AsP₂N₅ [No. 8] | optB88-vdW (remark: doubtful: it includes the strain energy of another functional's geometry) | energy of mixing from P3N5 and As3N5 in the Imm2 structure: 7.921 meV/atom